Calculated properties

crystal & symmetry & functional & result \\
\hline
Sr2PtAg & P4/mmm & r2SCAN & DOS at E_F with SOC 0.52 per eV per atom \\
BSTa₂ & P6₃/mmc & r2SCAN & DOS at E_F with SOC 0.28 per eV per atom; cohesion energy calculated with SO coupling 6.98 eV per atom \\
AuBaPt₂ & R3̄m & r2SCAN & DOS at E_F with SOC 0.54 per eV per atom \\
Au₂RhZn₃ & P4/mmm & r2SCAN & DOS at E_F with SOC 0.24 per eV per atom \\
LaIrAl5 & P4/mmm & r2SCAN & DOS at E_F with SOC 0.23 per eV per atom; cohesion energy calculated with SO coupling 4.65 eV per atom \\
Au₂CuTi & Pmmm & r2SCAN & DOS at E_F with SOC 0.42 per eV per atom \\
AuCuO₂ & C2/m & r2SCAN & DOS at E_F with SOC 0.46 per eV per atom \\
Ba₅Pd₂Sb & I4/mcm & r2SCAN & DOS at E_F with SOC 0.81 per eV per atom \\
C₄ScTa₅ & C2/m & r2SCAN & DOS at E_F with SOC 0.32 per eV per atom; cohesion energy calculated with SO coupling 7.86 eV per atom \\
B₃CrTa & Cmcm & r2SCAN & DOS at E_F with SOC 0.38 per eV per atom; cohesion energy calculated with SO coupling 6.51 eV per atom \\
VIr5Ga4 & P4/mmm & r2SCAN & DOS at E_F with SOC 0.34 per eV per atom \\
AuNb₄ & Fmmm & r2SCAN & DOS at E_F with SOC 0.88 per eV per atom \\